Computed values

2H-aluminum nitride, complex formed by a Li-for-Al substitution and a Hf-for-Al substitution, lowest-energy configuration for each charge state; r²SCAN (remark: not checked against measurements); lowest principal elastic dipole moment at charge 0 (positive sign: defect expands the lattice) 7.1 eV; second-largest principal component of the elastic dipole tensor for charge state 0 (positive if the defect expands the lattice) 16.0 eV; highest principal component of the elastic dipole tensor, P_max (charge state 0, positive for expansion of the host) 18.3 eV
theta-alumina, complex formed by an O-site vacancy and a Hf-for-Al substitution, lowest-energy configuration for each charge state; r²SCAN (remark: not checked against measurements); lowest principal value of the force dipole tensor at defect charge q = -1, Fermi level at the top of the valence band (positive when it dilates the crystal) 4.9 eV; middle eigenvalue of the elastic dipole tensor, charge state -1, EF at the valence band maximum (positive for lattice expansion) 6.7 eV; largest principal value of the elastic dipole tensor in charge state -1 with the Fermi level at the VBM (positive for lattice expansion) 20.7 eV